{"formula": "KCoVO4·H2O", "sg": "Pmn21, orthorhombic", "xc": "r²SCAN+U", "heat of formation [eV per atom]": -1.80}
{"formula": "Mn2RbSbTe", "sg": "I4mm, tetragonal", "xc": "r²SCAN+rVV10", "heat of formation [eV per atom]": -0.65}
{"formula": "FeCrB2O6", "sg": "R-3, rhombohedral", "xc": "r2SCAN meta-GGA", "heat of formation [eV per atom]": -2.32}
{"formula": "RbMnGa2O5", "sg": "Ama2", "xc": "r²SCAN+U", "heat of formation [eV per atom]": -1.99}